Calculated properties

Cs₄CrSeS₃ (Cm) was studied in PBEsol+DMFT, where its computed band gap equals 0.64 eV.

Within HSE06 hybrid DFT, a thin (101̄0)-oriented layer of Fe₃Sn (thickness ≈ 9 Å, Ge substituted for the outermost Sn) is found to have a computed band gap of 0.00 eV.

Within DFT (PBEsol), MoO3 (Cc) is found to have a computed band gap of 1.94 eV. Measurements on MoO3 (Pnma) find a band gap of 2.9 eV (crystalline).

Within HISS, the (110) La₂AlSi surface (P2₁/m) (film thickness 10.0 Å) is found to have a computed band gap of 0.00 eV.

Within HSE06 hybrid DFT, the (110) surface of Hf3Zr2N4 (C2/m) (6.0 Å film) is found to have a computed band gap of 0.00 eV.

Within HSE06 hybrid DFT, the (010) Mn₂TiSe₄ surface (Cm) (film thickness 3.5 Å) is found to have a computed band gap of 2.12 eV.

the (110) Cu₂SnS₂Se surface (Cmc2₁) (film thickness 11.6 Å) was studied in HSE06 hybrid DFT, where its computed band gap equals 0.63 eV.

Within HSE06 hybrid DFT, the (001) surface of TlHfSe2Cl (P21/m) (8.5 Å film) is found to have a computed band gap of 1.99 eV.

Within GW (G0W0@r²SCAN), the (111) surface of Mg2C (Fm-3m) (15.7 Å film) is found to have a computed band gap of 1.71 eV.

the (100) Mg₂HfO₄ surface (C2/m) (film thickness 15.8 Å) was studied in mTASK (remark: doubtful: the result may have an error that comes from the set-up or the analysis), where its computed band gap equals 6.30 eV.

Cd₄HgS₄Te (Imm2) was studied in HSEsol, where its computed band gap equals 0.97 eV.

Within mBEEF, SrSiS₃ (Pm3̄m) is found to have a computed band gap of 0.00 eV.